When SrHg (Pm-3m) is calculated with RPBE, the heat of formation is -0.5 eV per atom.
When a sheet of ScSbSeTe2 (R3m) (layer count 3) is calculated with DFT (LDA), the electronic DOS in a window of about ±0.2 eV centered on the Fermi energy is 0.204 states/eV per atom.
We ran CHGNet 0.3.0 (machine-learned potential) on the (001) facet of GaAlS3 (C2/m) (thickness t = 20.6 Å) and found that its specific surface energy is 0.4 J/m2.
When the (010) facet of Cd2HgSTe2 (Imm2) (thickness t = 8.9 Å) is calculated with HSE06@PBE, the VBM depth below vacuum is 5.7 eV.